Computed values

compound & space group & system & method & calculated energy band gap [eV] \\
\hline
hexagonal Zr₃Ti₃Ga₂ & P-6m2 & using the Zr₃Ti₃Sn₂ cell parameters & PBEsol+DMFT & 0.00 \\